α-cristobalite SiO2(101) with 4.9 single silanols per nm², surface O atom (bonded to Si; accepting an H bond from N, accepting an H bond from O; level with the adsorbate-free surface's top heavy atom) beside reacted Nb(NtBu)(NEt2)3 (turned into C16H41N4Nb (with H2 from the slab, on O)), coverage 0.61 per nm² / r2SCAN+rVV10 (remark: other products may be lower) / bond distance R(O–Si) 1.57 Å / accepted H-bond length (H···acceptor, O donor) 1.65 Å / accepted H-bond length (H···acceptor, N donor) 1.66 Å
a-InGaZnO4, O atom (bonded to 1 In, 1 Ga and 1 Zn at 1.83 to 2.06 Å), melt-quench model no. 6, without defects / r2SCAN (remark: such values missed their lab check; a learned potential made the glass; the sign means little, as η is near 1) / ¹⁷O quadrupolar coupling constant C_Q 5.52 MHz / electric field gradient asymmetry parameter 0.91
Al3Sc (space group Pm-3m), slip by 1/6[11-2] on (111), between atomic planes 2.34 Å apart, under 2% tensile biaxial strain in the plane / RPBE on r2SCAN geometries (remark: not checked against measurements) / unstable stacking energy, atoms relaxed only perpendicular to the fault plane 505 mJ/m² / γ-surface energy at the full slip vector, atoms relaxed only perpendicular to the slip plane 466 mJ/m²
an N vacancy near the interface of Si2N2O on Si(001), 1.7 Å into the amorphous Si2N2O from interface 2, at a site bonded to 3 Si, Fermi level at the VBM of Si, against N2 molecules / HSE06 (remark: one site in one model; not checked against measurements) / formation energy (q = 0) 3.50 eV / formation energy (q = -1) 4.57 eV
amorphous HfO2 with 6.7 OH/nm², reaction Hf(NEtMe)4 → HfC12H32N4(H)* (in which the surface's O-H bond parts, with what it took from the surface in brackets; Hf(NEtMe)4 = tetrakis(ethylmethylamido)hafnium) at a full inhibitor layer of acetylacetone (enol) (bound by Hacac + OH* → C5H7O2* + H2O; 3.3 per nm²), less one molecule per cell,, cell footprint 1.19 nm², gas pressure set to 10 Pa / transition-state theory on optB88-vdW//r2SCAN+rVV10 (remark: not checked against measurements; crowded by its periodic images; one patch of a glass that a learned potential made; with estimated vibrations) / log10 of the rate constant from the adsorbed state in s⁻¹ at 250 °C -1.1
reaction MoCp(CO)2(NO)* + H* → Mo(CO)2(NO)* + CpH* on Mo(110) / harmonic transition-state theory on rev-vdW-DF2 (remark: this method missed its lab check on barriers; only an estimate, as no saddle converged) / log10 k_fwd (s⁻¹ per site, unit coverages) at 200 °C -21.3 / log10 k_fwd (s⁻¹ per site, unit coverages) at 300 °C -15.1 / log10 k_fwd (s⁻¹ per site, unit coverages) at 400 °C -10.8 / log10 of the reverse rate constant in s⁻¹ at 300 °C, per site at unit coverages -7.7
amorphous In-Ga-Zn-O (In:Ga:Zn = 1:3:6), O atom (neighbours Ga at 1.84 Å (which has 4 O), Zn at 1.89 Å (3 O), In at 2.06 Å (5 O); 2.56 Å from the defect) at an O vacancy (charge +2; the missing O was bonded to 1 In and 3 Zn; nearest metals Zn at 2.2 Å, In at 2.4 Å, Zn at 2.8 Å, Ga at 3.0 Å and Zn at 3.0 Å) / LAK ΔSCF on r2SCAN geometries (remark: not checked against measurements; a learned potential made the glass; without the cell's charged background, about 0.2 eV higher per unit of positive charge) / O 1s core-level binding energy shift relative to the O average in the defect-free film 0.31 eV
clean Ru(0001), tetrakis(dimethylamido)hafnium adsorbed on a full inhibitor layer of methoxytrimethylsilane (bound by SiMe3(OMe) → SiC4H11O* + ½ H2; 2.5 per nm²), less one molecule per cell,, 1.57 nm² of surface per supercell / transition-state theory on r2SCAN+rVV10 (remark: not checked against measurements; with estimated vibrations) / Arrhenius parameter Ea of molecular desorption at 250 °C 1.75 eV / log10 of the prefactor of molecular desorption in s⁻¹ at 250 °C 23.6 / log10 k_des (k_des in s⁻¹) for desorption of the intact molecule at 150 °C 2.7 / log10 k_des (k_des in s⁻¹) for desorption of the intact molecule at 250 °C 6.7 / log10 k_des (k_des in s⁻¹) for desorption of the intact molecule at 350 °C 9.4
the CsCl-type RhAl(110) / 7 atomic planes of N-terminated rock-salt TaN(111) / CsCl-type RhAl(110) junction, listed from the bottom up, matched at 8:12:8 surface cells, strained by up to 2.9%, each crystal's close-packed rows turned from the last one's by 7° then 7° / PBEsol (remark: the same calculation in r2SCAN missed its lab check; an idealized interface; a layer is distorted or partly rebuilt) / work of adhesion at the upper TaN/RhAl interface 1.45 J/m^2
Si(111) terminated with one H per outermost Si atom, etch step (*Si)3SiH + F2(g) → (*Si)3SiF + HF(g) (F2 replacing H), periodic surface cell, 1.15 nm² in area / HSE06-D3(BJ)//r2SCAN+rVV10 (remark: r2SCAN+rVV10 missed its lab check on barriers; a lower path may exist; no saddle was found) / overall barrier height with desorption, max(Ej − Ei) for state j after state i 0.12 eV
wz-ZnO with La and compensating vacancies on 8.33% and 4.17% of the cation lattice sites, respectively, cell and ions relaxed to zero stress, single Zn42La4O48 SQS cell / r2SCAN+rVV10 (remark: this method missed its lab check) / ε∞ (E ⊥ c) 4.26 / out-of-plane optical dielectric constant (parallel to c) 4.37
the Si vacancy on Si-terminated C49 TiSi2(021), ideal cut / r2SCAN (remark: not checked against measurements; another, rearranged cut of this plane is lower; this ideal face wouldn't be stable in equilibrium) / harmonic TST attempt frequency for the [100] hop 77 THz / TS imaginary frequency, magnitude, [100] direction 3.7 THz